DFT results

With r2SCAN meta-GGA, we obtain for Hf2Ga (space group P63/mmc) an average interband dielectric loss factor ε″ over the 800–2500 nm band of 22.
Calculations on PuOs2 (space group P63/mmc) with r2SCAN meta-GGA yield a shear modulus μ of 44.0 GPa, a Young's modulus of 124 GPa, a negative ratio of transverse to axial strain of 0.41, a theoretical density of 19.2 g/cm^3, a bulk modulus under hydrostatic loading of 219 GPa and a universal anisotropy factor A_U of 0.41. Experimentally, it has a density of 19.2 g/cm³ (MgZn2 type, X-ray).